According to DFT-PBEsol, Sc2Al3In3O12 (R3) has an energy relative to the composition-weighted average of ScIn₃O₆ and ScAl₃O₆ in their R3 forms of 37.45 meV per atom.